First-principles data

| formula | symmetry | case | theory | remark | highest optical phonon frequency at Γ [cm-1] |
|---|---|---|---|---|---|
| Cu2Ta3 | I4/mmm, #139 | - | EAM (force field) | without LO-TO splitting | 194 |
| InCu2U2 | P4/mbm, #127 | - | GGA-PBEsol | not the ground state; without LO-TO splitting | 216 |
| AuRu2Y3 | P4/mmm, #123 | - | GGA-PBEsol | without LO-TO splitting | 214 |
| Rb3SbTe4 | I-43m, #217 | - | GGA-PBEsol | without LO-TO splitting | 182 |
| ScInN2 | R-3m | on the lattice of YScN2 | GGA-PBEsol | without LO-TO splitting | 528 |
| HfSeCl2 | R3m | - | GGA-PBEsol | without LO-TO splitting | 347 |
| Nb2Co2Al | Immm | - | SevenNet-0 (machine-learned potential) | without LO-TO splitting | 352 |
| Cr3WV4N4 | Amm2, #38 | - | GGA-PBEsol | without LO-TO splitting | 679 |